{"compound": "Cu", "space_group": "Fm-3m", "system": "adsorbed atomic Br on the (111) surface, unreconstructed, with the A step (close-packed, with a square microfacet), on the vicinal (557) surface with terraces 12.4 Å wide, one Br per 7.6 Å of step", "method": "RPBE on rescaled PBEsol geometries", "remark": "the same calculation in r2SCAN+rVV10 missed its lab check", "terrace-to-step segregation energy (lowest-energy site on each, positive for enrichment at steps) [eV]": 0.33, "step energy change Δβ per unit length (Br moved from terrace to step) [meV/Å]": -42, "dilute-limit Boltzmann estimate of log10(best step site occupancy/best terrace site occupancy) at 25 °C": 5.6, "dilute-limit Boltzmann estimate of log10(best step site occupancy/best terrace site occupancy) at 200 °C": 3.5, "dilute-limit Boltzmann estimate of log10(best step site occupancy/best terrace site occupancy) at 400 °C": 2.5}
{"compound": "wurtzite ZnO", "system": "V_{O}-In_{Zn}, ground-state structure at each charge state q", "method": "DD-r²SCAN", "remark": "the pair may not be bound; not checked against measurements", "charge-state +3 relaxation volume, Fermi level pinned to the valence band edge [Å³]": 25.1, "relaxation volume of the defect with charge +3, electron chemical potential at the CBM [Å³]": 32.5, "dE_f/dε_∥ ((001) biaxial strain, tension positive, charge state +3, EF = E_VBM) [meV/%]": -353, "formation energy change per unit tensile strain under [100] uniaxial stress, q = +3, EF at the valence band maximum [meV/%]": -97}
{"compound": "Al-doped MgZnO2 (Pmc2₁), 6.25% Al_Zn, 1.3×10²¹ cm⁻³", "system": "ordered alloy supercell, periodic charge-neutral doping, pristine r2SCAN lattice constants, SOC not included", "method": "r²SCAN", "remark": "the same calculation in HSE06 missed its lab check", "Fermi level position above the VBM [eV]": 3.729, "absorption-edge blueshift [eV]": 1.084, "optical (conductivity) effective mass of electrons [m_e]": 0.507, "bare free-carrier plasmon energy [eV]": 1.90}
{"compound": "Si3Ge (P-4m2) with Tl on 6.25% of the Ge sites (7.5×10²⁰ cm⁻³)", "system": "ordered alloy, periodic array of neutral dopants, at the undoped r2SCAN lattice, no spin-orbit coupling", "method": "TASK on r²SCAN geometries", "remark": "the same calculation in HSE06 missed its lab check", "optical (conductivity) effective mass of holes in the c direction (undoped host, RBA, same carrier density) [m_e]": 0.314, "optical effective mass in the plane normal to c of the pure host with the Fermi level rigidly shifted to give the same hole density [m_e]": 0.315}